First-principles data

HfZr3O (C2/m) was studied in anisotropic Eliashberg theory in r²SCAN, where its superconducting temperature by anisotropic Eliashberg theory in r2SCAN equals 0.1 K.
Within anisotropic Eliashberg theory in r²SCAN, Hf4ZnN2 (Cmcm) is found to have a superconducting temperature by anisotropic Eliashberg theory in r2SCAN of 0.0 K.
Sc2AsSe (R-3m) was studied in anisotropic Eliashberg theory in r²SCAN, where its superconducting temperature by anisotropic Eliashberg theory in r2SCAN equals 0.0 K.
Within anisotropic Eliashberg theory in r²SCAN, CaCuGa4 (Cmcm) is found to have a superconducting temperature by anisotropic Eliashberg theory in r2SCAN of 1.7 K.
Sr2CaGe2N2 (P21/m) was studied in anisotropic Eliashberg theory in r²SCAN, where its superconducting temperature by anisotropic Eliashberg theory in r2SCAN equals 0.0 K.
ScZr2N3 (Immm) was studied in anisotropic Eliashberg theory in r²SCAN, where its superconducting temperature by anisotropic Eliashberg theory in r2SCAN equals 3.9 K.
Within anisotropic Eliashberg theory in r²SCAN, Y3As2Te (P-3m1) is found to have a superconducting temperature by anisotropic Eliashberg theory in r2SCAN of 0.0 K.
La2NiZn (P21/m) was studied in anisotropic Eliashberg theory in r²SCAN, where its superconducting temperature by anisotropic Eliashberg theory in r2SCAN equals 1.7 K.
Within anisotropic Eliashberg theory in r²SCAN, ZrTi3N4 (Cmmm) is found to have a superconducting temperature by anisotropic Eliashberg theory in r2SCAN of 13.3 K.
Within anisotropic Eliashberg theory in r²SCAN, Ti4O (Pmmm) is found to have a superconducting temperature by anisotropic Eliashberg theory in r2SCAN of 0.4 K.
Within anisotropic Eliashberg theory in r²SCAN, TmZr2Sn (Cmcm) is found to have a superconducting temperature by anisotropic Eliashberg theory in r2SCAN of 0.0 K.
Experiment gives Ti2InN (P63/mmc) a superconducting temperature of 7.3 K (Cr2AlC type, polycrystal, resistivity). Ti2InN (P63/mmc) was studied in anisotropic Eliashberg theory in r²SCAN, where its superconducting temperature by anisotropic Eliashberg theory in r2SCAN equals 1.8 K.
TiTaN (P3m1) was studied in anisotropic Eliashberg theory in r²SCAN, where its superconducting temperature by anisotropic Eliashberg theory in r2SCAN equals 0.0 K.
La3Ni4Ge4 (Immm) was studied in anisotropic Eliashberg theory in r²SCAN, where its superconducting temperature by anisotropic Eliashberg theory in r2SCAN equals 2.8 K.
NiPd2Sn4 (R-3m) was studied in anisotropic Eliashberg theory in r²SCAN, where its superconducting temperature by anisotropic Eliashberg theory in r2SCAN equals 0.0 K.
SrIn5 (P6/mmm) was studied in anisotropic Eliashberg theory in r²SCAN, where its superconducting temperature by anisotropic Eliashberg theory in r2SCAN equals 4.8 K.
Within anisotropic Eliashberg theory in r²SCAN, Pd2AgAl (P4/mmm) is found to have a superconducting temperature by anisotropic Eliashberg theory in r2SCAN of 0.0 K.
Y6As5S (C2/m) was studied in anisotropic Eliashberg theory in r²SCAN, where its superconducting temperature by anisotropic Eliashberg theory in r2SCAN equals 0.0 K.
Within anisotropic Eliashberg theory in r²SCAN, TmRuZn (Pnma) is found to have a superconducting temperature by anisotropic Eliashberg theory in r2SCAN of 0.0 K.
Within anisotropic Eliashberg theory in r²SCAN, L12 MgAg3 is found to have a superconducting temperature by anisotropic Eliashberg theory in r2SCAN of 0.0 K.
Within anisotropic Eliashberg theory in r²SCAN, Sc3RuB7 (Cmcm) is found to have a superconducting temperature by anisotropic Eliashberg theory in r2SCAN of 0.0 K.
Within anisotropic Eliashberg theory in r²SCAN, YPt8P2 (C2/m) is found to have a superconducting temperature by anisotropic Eliashberg theory in r2SCAN of 0.5 K.
Within anisotropic Eliashberg theory in r²SCAN, Sc3Ti5N8 (R-3m) is found to have a superconducting temperature by anisotropic Eliashberg theory in r2SCAN of 4.4 K.
Ni7Sn8 (P2/m) was studied in anisotropic Eliashberg theory in r²SCAN, where its superconducting temperature by anisotropic Eliashberg theory in r2SCAN equals 0.0 K.
Within anisotropic Eliashberg theory in r²SCAN, Pd4SnSb3 (Imm2) is found to have a superconducting temperature by anisotropic Eliashberg theory in r2SCAN of 0.6 K.
Within anisotropic Eliashberg theory in r²SCAN, Ho5S7 (C2/m) is found to have a superconducting temperature by anisotropic Eliashberg theory in r2SCAN of 0.0 K.
Within anisotropic Eliashberg theory in r²SCAN, Cs6KPt (C2/c) is found to have a superconducting temperature by anisotropic Eliashberg theory in r2SCAN of 0.0 K.
Within anisotropic Eliashberg theory in r²SCAN, Sc5HfN6 (C2/m) is found to have a superconducting temperature by anisotropic Eliashberg theory in r2SCAN of 0.0 K.
BaPd2Ga (Pmmn) was studied in anisotropic Eliashberg theory in r²SCAN, where its superconducting temperature by anisotropic Eliashberg theory in r2SCAN equals 0.0 K.
permingeatite (Cu3SbSe4) was studied in anisotropic Eliashberg theory in r²SCAN, where its superconducting temperature by anisotropic Eliashberg theory in r2SCAN equals 0.0 K.
Pb2La4I2Cl (P-3m1) was studied in anisotropic Eliashberg theory in r²SCAN, where its superconducting temperature by anisotropic Eliashberg theory in r2SCAN equals 0.0 K.
Li4ScPd3 (Immm) was studied in anisotropic Eliashberg theory in r²SCAN, where its superconducting temperature by anisotropic Eliashberg theory in r2SCAN equals 0.0 K.